DFT results

With r2SCAN+rVV10 with HSE06 band edges, we obtain for a bilayer with WSSe on top of tungsten disulfide a CBO (WSSe relative to WS2) of 0.466 eV.
Calculations on GeSe on TiNBr with r2SCAN+rVV10 with HSE06 band edges (remark: unreliable, as it has next to no gap) yield a CBO (GeSe relative to TiNBr) of 1.510 eV.
Calculations on a bilayer with Mo0.75W0.25S2 on top of zirconium disulfide with r2SCAN+rVV10 with HSE06 band edges yield a CBO (Mo0.75W0.25S2 relative to ZrS2) of 0.868 eV.
With r2SCAN+rVV10 with HSE06 band edges, we obtain for a bilayer with WSSe on top of PtSeTe a CBO (WSSe relative to PtSeTe) of 0.388 eV.
With r2SCAN+rVV10 with HSE06 band edges, we obtain for a bilayer with ZrSSe on top of molybdenum ditelluride (remark: unreliable, as it has next to no gap) a CBO (ZrSSe relative to MoTe2) of -1.088 eV.
With r2SCAN+rVV10 with HSE06 band edges, we obtain for a bilayer with SiH on top of antimonene a CBO (SiH relative to antimonene) of 0.741 eV.
With r2SCAN+rVV10 with HSE06 band edges, we obtain for a bilayer with SiH on top of tungsten disulfide a CBO (SiH relative to WS2) of 1.170 eV.
With r2SCAN+rVV10 with HSE06 band edges, we obtain for In2Se3-oct on GeS (remark: unreliable, as it has next to no gap) a CBO (In2Se3-oct relative to GeS) of -2.019 eV.
Calculations on ZrSe2 on WTe2 with r2SCAN+rVV10 with HSE06 band edges (remark: unreliable, as it has next to no gap) yield a CBO (ZrSe2 relative to WTe2) of -1.168 eV.
Calculations on a bilayer with tin monosulfide on top of platinum disulfide with r2SCAN+rVV10 with HSE06 band edges yield a CBO (SnS relative to PtS2) of 0.923 eV.
With r2SCAN+rVV10 with HSE06 band edges, we obtain for ZnPS3 on ZrSSe a CBO (ZnPS3 relative to ZrSSe) of 1.606 eV.
Calculations on Mo0.5W0.5S2 on HfS2 with r2SCAN+rVV10 with HSE06 band edges yield a CBO (Mo0.5W0.5S2 relative to HfS2) of 0.842 eV.
With r2SCAN+rVV10 with HSE06 band edges, we obtain for a bilayer with WTeS on top of MoSSe a CBO (WTeS relative to MoSSe) of -0.712 eV.
With r2SCAN+rVV10 with HSE06 band edges, we obtain for a bilayer with tungsten sulfoselenide on top of palladium disulfide a CBO (WSeS relative to PdS2) of -0.002 eV.
With r2SCAN+rVV10 with HSE06 band edges, we obtain for a bilayer with PtSTe on top of hafnium disulfide (remark: unreliable, as it has next to no gap) a CBO (PtSTe relative to HfS2) of 0.963 eV.
Calculations on a bilayer with platinum disulfide on top of MoSi2N4 with r2SCAN+rVV10 with HSE06 band edges yield a CBO (PtS2 relative to MoSi2N4) of -0.681 eV.
Calculations on GaSe on MgPSe3 with r2SCAN+rVV10 with HSE06 band edges yield a CBO (GaSe relative to MgPSe3) of 0.202 eV.
Calculations on a bilayer with palladium diselenide on top of titanium nitride bromide with r2SCAN+rVV10 with HSE06 band edges (remark: unreliable, as it has next to no gap) yield a CBO (PdSe2 relative to TiNBr) of 1.518 eV.
With r2SCAN+rVV10 with HSE06 band edges, we obtain for ZrNI on MoSe2 a CBO (ZrNI relative to MoSe2) of -0.402 eV.
Calculations on a bilayer with WSSe on top of hafnium disulfide with r2SCAN+rVV10 with HSE06 band edges yield a CBO (WSSe relative to HfS2) of 1.521 eV.
With r2SCAN+rVV10 with HSE06 band edges, we obtain for a bilayer with MgPSe3 on top of WSi2N4 a CBO (MgPSe3 relative to WSi2N4) of -0.575 eV.
With r2SCAN+rVV10 with HSE06 band edges, we obtain for a bilayer with platinum ditelluride on top of tungsten diselenide a CBO (PtTe2 relative to WSe2) of -0.423 eV.
With r2SCAN+rVV10 with HSE06 band edges, we obtain for a bilayer with PtTeSe on top of tin diselenide a CBO (PtTeSe relative to SnSe2) of 0.560 eV.
Calculations on a bilayer with platinum ditelluride on top of PtSeTe with r2SCAN+rVV10 with HSE06 band edges yield a CBO (PtTe2 relative to PtSeTe) of -0.194 eV.
Calculations on PtTeS on HfSe2 with r2SCAN+rVV10 with HSE06 band edges yield a CBO (PtTeS relative to HfSe2) of -0.443 eV.
With r2SCAN+rVV10 with HSE06 band edges, we obtain for a bilayer with MoTeS on top of molybdenum disulfide a CBO (MoTeS relative to MoS2) of -0.570 eV.
Calculations on a bilayer with PtSeS on top of Mo0.75W0.25S2 with r2SCAN+rVV10 with HSE06 band edges yield a CBO (PtSeS relative to Mo0.75W0.25S2) of -0.511 eV.
With r2SCAN+rVV10 with HSE06 band edges, we obtain for a bilayer with PbFI on top of In2Se3-down a CBO (PbFI relative to In2Se3-down) of -0.182 eV.
With r2SCAN+rVV10 with HSE06 band edges, we obtain for HfS2 on HfSe2 a CBO (HfS2 relative to HfSe2) of -0.119 eV.
Calculations on a bilayer with mercuric iodide on top of germanium diiodide with r2SCAN+rVV10 with HSE06 band edges yield a CBO (HgI2 relative to GeI2) of -0.305 eV.
Calculations on a bilayer with indium monoselenide on top of MoSi2N4 with r2SCAN+rVV10 with HSE06 band edges yield a CBO (InSe relative to MoSi2N4) of -0.477 eV.
With r2SCAN+rVV10 with HSE06 band edges, we obtain for SnSe2 on Mo0.25W0.75S2 a CBO (SnSe2 relative to Mo0.25W0.75S2) of -1.129 eV.